Computed values

r²SCAN+rVV10 predicts that Sn₂Cd₂AsP₃ [C2] has an electron effective mass of 0.07 m_e.